1. dissociation of gaseous Ge(NH₂) into Ge and NH₂: ωB97M-V//ωB97X-D3(BJ) (remark: not checked against measurements; an atom's spin-orbit lowering may be too small) bond dissociation energy at 0 K 3.63 eV
2. ZnCl₂ + SiH₂Cl₂ → ZnHCl + SiHCl₃ TS (ligand exchange, gas phase), on the singlet surface: ωB97X-D3(BJ) Si-Cl distance (forming bond) 2.23 Å, Si-Cl Mayer bond order (forming bond) 0.80